According to B2GP-PLYP-D3(BJ)//ωB97X-D3(BJ), the gas-phase dissociative electron attachment e⁻ + GaMe2(OSiH3) → GaMe(OSiH3)⁻ + CH3 (remark: not checked against measurements) has a thermochemical threshold Eth(0 K) of 1.48 eV.
According to r²SCAN + spin-orbit coupling + Boltzmann transport with a constant relaxation time, CaIn (I4/mmm) (r2SCAN structure) (remark: the same calculation in r2SCAN missed its lab check on Hall coefficients for a constant mean free path; a component's sign depends on the scattering that is assumed; so anisotropic that a polycrystal's value can lie far from the mean) has an ordinary RH (B ∥ a, B → 0, 295 K) of 0.656 ×10⁻¹⁰ m³/C, an ordinary weak-field Hall coefficient at 295 K with the field along the c axis (negative for electron-like carriers) of -2.57 ×10⁻¹⁰ m³/C and an ordinary Hall coefficient R0 in the weak-field limit at 295 K, averaged over directions (negative for electron-like carriers) of -0.418 ×10⁻¹⁰ m³/C.